formula & case & theory & remark & result \\
\hline
cubic calcium fluoride & Na substitutional on Ca paired with a Na substitutional on Ca, ground-state configuration in each charge state & DD-r²SCAN & not checked against measurements & relaxation volume (charge state -1, electron reservoir at the VBM) 3.0 Å^3; relaxation volume at charge -1, Fermi level at the bottom of the conduction band -8.3 Å^3 \\
bixbyite indium oxide & Au substitutional on In, 6-fold O-coordinated In site, mean distance 2.18 Å, total magnetic moment 1 μB for q = +1 and 0 μB for q = 0, metastable configuration for q = 0 & HISS & one charge is never the lowest (negative U); such values missed their lab check & vertical emission energy for radiative electron capture at charge state +1 0.29 eV; vertical optical ionization energy, electron to the conduction band, initial charge state 0 2.91 eV \\
1L H-MoTe₂ on polar 1L Ga₂S₃ (α-In₂Se₃ type) & 1×1 on 1×1 cells, the polar layer strained to fit, the polar layer's dipole towards H-MoTe2, which lies on its fourfold side & optB86b-vdW & not checked against measurements; sensitive to the choice of valence shells & Eb 22.19 meV Å⁻²; spacing of the atomic planes bounding the van der Waals gap 3.300 Å \\
free-standing single-layer graphene & recoil ejection of C from the surface, out-of-plane outward kick to the highest-lying C, surface bonds 3 C-C, 3.91 nm² cell, T 0 K & PBEsol on r²SCAN geometries & the same calculation in r2SCAN missed its lab check on differences between elements' cohesive energies; may be of another electronic state than r2SCAN's & single-point removal energy of neutral C with no geometry optimization 16.23 eV \\